individual iridium atom adsorbed on the (100) surface of copper under an equibiaxial compressive strain of 3%; r²SCAN+rVV10; energy change on exchange with a surface atom -1.221 eV